Calculated properties

formula; system; theory; remark; result
Q³ α-cristobalite SiO₂(101) surface (4.9 SiOH nm⁻²); band of the antisymmetric C-H stretch of CH3 bonded to In (4 modes per cell) at the reacting site after the step O-H* + InMe3 → O-InMe2* + CH4, 1.6 nm² cell; PBEsol; "not checked against measurements; the product may have lower forms"; out-of-plane IR intensity per cell 3.6 km/mol
(110)-oriented silicon with hydrogen surface termination outside the reaction site; "band of the bend of SiH bonded to two Cl and Si (the lower in wavenumber of 2 such; one mode per cell) at the reacting site after the step SiH2Cl2(g) → SiHCl2* + H* (at two bonded surface atoms (bare Si and bare Si)), 1.3 nm² cell"; PBEsol; "not checked against measurements; the product may have lower forms; rough, from few k-points"; absolute IR intensity A per cell (E ∥ surface, both directions summed) 92 km/mol